Simulation summary

Q: What does PBEsol give for rhombohedral SnInPdBa (R3m, #160)?
A: The Debye temperature derived from elastic moduli is 192.1 K.